Within DFT-r2SCAN, the (100) monoclinic Au3Ag4Sn2 surface [C2/m] (8.9 Å thick) is found to have a surface energy σ of 0.78 J/m².